Simulation summary

rev-vdW-DF2 run on Ni(CH₂CHCH₂)₂(ads) → Ni(CH₂CHCH₂)(ads) + CH₂CHCH₂(ads) on NiSi(111) (Ni/Si termination, Ni precoverage 7.8 nm⁻²), 1.16 nm² cell (remark: the barrier may be far too high, as the path may not begin at the reactant's lowest pose) finished: Ni-C distance in the transition state (breaking bond) = 2.24 Å, magnitude of the transition state's imaginary frequency (rigid slab) = 73 cm-1, net Bader charge on the adsorbate in the transition state = -0.65 e, zero-point correction to the forward barrier = -0.06 eV